Computed values

crystal, space group, case, theory, E_surf [J/m^2]
Cs2WO2F4, C2/m, "(010) surface, 6.1 Å film", hybrid DFT (HSE06), 0.17